Computed values

compound & symmetry & functional & E$_{hull}$ [meV per atom] & crystal binding energy relative to isolated atoms [eV/atom] & theoretical density [g cm⁻³] \\
\hline
Sr$_{3}$Cu$_{2}$RhO$_{9}$ & P$\bar{3}$m1 & r²SCAN & 48 & 4.62 & 6.03 \\